Computed values

At the vdW-DF-cx level, BaCuPb₂ in Cmcm shows a density of states N(E) averaged over approximately EF ± 0.2 eV of 0.475 states/eV per atom.
At the WC level, YGaSnSi in P4/mmm (on the lattice of YGaSiGe) shows a density of states N(E) averaged over approximately EF ± 0.2 eV of 0.448 states/eV per atom.
At the LDA level, ZrIn₆ in Fm3̄m shows a density of states N(E) averaged over approximately EF ± 0.2 eV of 0.502 states/eV per atom.
According to AM05, NiCo₄Ge₂ in R3̄m has a density of states N(E) averaged over approximately EF ± 0.2 eV of 1.092 states/eV per atom, a spin polarization around the Fermi energy of -32.91 % and a maximum atom-resolved spin moment of 0.557 Bohr magnetons.
According to PBEsol, Fe7Ge in Fm-3m has a density of states N(E) averaged over approximately EF ± 0.2 eV of 0.981 states/eV per atom, a spin polarization around the Fermi energy of -30.90 % and a maximum atom-resolved spin moment of 2.345 Bohr magnetons.
At the r2SCAN level, Cr₄CoNiB₄ in Pmmm (+2% biaxial strain in the (100) plane, other dimensions held) shows a density of states N(E) averaged over approximately EF ± 0.2 eV of 0.667 states/eV per atom, a strain energy of 13.94 meV atom⁻¹ and a mean biaxial stress (tension positive) of 12.33 GPa.
At the r2SCAN+D3(BJ) level, 3R-niobium disulphide (remark: doubtful: the average over energy may be far from the value at the Fermi level itself, and can even change the other way) shows a density of states N(E) averaged over approximately EF ± 0.2 eV of 0.920 states/eV per atom.
At the v2-sregTM level, Ta4Re in I4/m (at 10 GPa) shows a density of states N(E) averaged over approximately EF ± 0.2 eV of 0.763 states/eV per atom.
At the LAK level, Cu₆BiSn in P6̄m2 shows a density of states N(E) averaged over approximately EF ± 0.2 eV of 0.260 states/eV per atom.
According to r2SCAN+SOC, Sc₂Nb₂Fe₂SiGe₃ in Cm (+0.75% biaxial strain in the (100) plane) has a density of states N(E) averaged over approximately EF ± 0.2 eV of 0.652 states/eV per atom.
According to PBEsol+D3(BJ), selenium(IV) oxide in P4₂/mnm has a density of states N(E) averaged over approximately EF ± 0.2 eV of 0.047 states/eV per atom.
At the PBEsol level, CaPtAs₂ in Cmcm shows a density of states N(E) averaged over approximately EF ± 0.2 eV of 0.317 states/eV per atom.